Simulation summary

A Ga atom (neighbours O at 1.85, 1.87, 1.87 and 1.91 Å; H at 2.02 Å; nearest metal Ga at 3.07 Å; 2.02 Å from the defect) at interstitial H (charge 0; as H on metal; nearest metals Ga at 2.0 Å, Ga at 2.4 Å, Ga at 2.9 Å, Ga at 3.0 Å and Ga at 3.0 Å) in amorphous Ga-Zn mixed oxide with a molar Ga-to-Zn ratio of 5:1 was studied in LAK on r2SCAN geometries (remark: a learned potential made the glass; the isotropic part lacks core polarization; this form is never the stable one in HSE06), where its isotropic hyperfine coupling a_iso of gallium-69 equals -72.4 MHz, its gallium-69 principal hyperfine value of least magnitude equals -46.0 MHz, its ⁶⁹Ga hyperfine tensor eigenvalue of second-largest magnitude equals -84.7 MHz and its ⁶⁹Ga HFC tensor principal value of greatest magnitude equals -86.6 MHz.